Computed values

Cd$_2$CuF$_9$K$_3$ (C2/m, no. 12)
functional: r2SCAN+U
nearest-neighbour bond length d(Cu–F): 1.89 angstrom
nearest-neighbour bond length d(Cd–F): 2.19 angstrom
nearest-neighbour bond length d(K–F): 2.67 angstrom

C$_{22}$H$_8$F$_{14}$N$_2$O$_4$ (P$\bar{1}$, no. 2)
functional: r2SCAN+rVV10
nearest-neighbour bond length d(C–H): 1.08 angstrom
nearest-neighbour bond length d(C–O): 1.21 angstrom
nearest-neighbour bond length d(C–F): 1.33 angstrom
minimum C–C interatomic distance: 1.38 angstrom
nearest-neighbour bond length d(C–N): 1.40 angstrom

Au$_2$GeMg$_3$ (P4/mmm, no. 123)
functional: r2SCAN meta-GGA
nearest-neighbour bond length d(Mg–Au): 2.83 angstrom
nearest-neighbour bond length d(Mg–Ge): 2.91 angstrom

BaMgPdSn$_2$ (P4/nmm, no. 129)
functional: r2SCAN meta-GGA
nearest-neighbour bond length d(Pd–Sn): 2.73 angstrom
nearest-neighbour bond length d(Mg–Sn): 2.97 angstrom
nearest-neighbour bond length d(Ba–Sn): 3.62 angstrom

Y2Zn3Al (Cm)
functional: r2SCAN meta-GGA
minimum Zn–Zn interatomic distance: 2.56 angstrom
nearest-neighbour bond length d(Zn–Al): 2.57 angstrom
nearest-neighbour bond length d(Y–Zn): 3.03 angstrom

Al$_2$PtSrZn (I4mm, no. 107)
functional: r2SCAN meta-GGA
nearest-neighbour bond length d(Pt–Al): 2.51 angstrom
nearest-neighbour bond length d(Pt–Zn): 2.62 angstrom
nearest-neighbour bond length d(Sr–Zn): 3.25 angstrom

C14H14MnN2O5S2 (C2/c)
functional: r2SCAN+rVV10
nearest-neighbour bond length d(H–O): 0.98 angstrom
nearest-neighbour bond length d(H–C): 1.08 angstrom
nearest-neighbour bond length d(C–O): 1.26 angstrom
nearest-neighbour bond length d(N–C): 1.34 angstrom
minimum C–C interatomic distance: 1.38 angstrom
nearest-neighbour bond length d(C–S): 1.74 angstrom

Ga$_4$InLa$_2$Pd$_3$ (P$\bar{4}$m2, no. 115)
functional: r2SCAN meta-GGA
nearest-neighbour bond length d(Pd–Ga): 2.48 angstrom
nearest-neighbour bond length d(In–Ga): 2.69 angstrom
nearest-neighbour bond length d(La–Ga): 3.32 angstrom